DFT results

Within MACE-MPA-0 (machine-learned potential), Mn3Fe2Ni in Pmm2, #25 is found to have an enthalpy of formation of 0.02 eV per atom. YInTaNbO8 in P2, #3 was studied in GGA-PBEsol, where its enthalpy of formation equals -2.85 eV per atom.